Simulation summary

[r2SCAN meta-GGA] EuCuOSe (P4/nmm, tetragonal) (remark: the magnetic order is undecided): total magnetic moment per atom = 1.54 μB/atom
[DFT (PBEsol)] C15 CaNi2 (Fd-3m): total magnetic moment per atom = 0.00 μB/atom